First-principles data

Crystal & Symmetry & Method & Calculated bandgap [eV] \\
\hline
Au4OS & No. 215 & r2SCAN & 1.36 \\